First-principles data

Task: estimate the DFT-PBE result for a neutral Hf vacancy (site 3 of 3) in Hf5CN4 (R-3m) (30-atom cell).
Answer: avg. 1NN radial relaxation around the defect (+ outward, − inward) 0.098 angstrom and largest atomic shift in the host crystal 0.117 angstrom

Q: What does DFT-PBEsol give for the (11$\bar{2}$0) facet of ZnPtAs$_2$ (No. 160) (slab thickness = 8.0 Å)?
A: The γ$_{surf}$ is 0.21 J m⁻².

Q: What does PBE+D3 give for the (001) facet of magnesia (slab thickness = 8.5 Å)?
A: The ionization potential is 5.25 eV.
Experimentally, MgO (Fm-3m) has an ionisation energy of 9.1 eV (UPS).

Q: What does DFT-PBEsol give for cesium germanium trichloride (No. 11)?
A: The atomic volume is 32.6 Å^3/atom.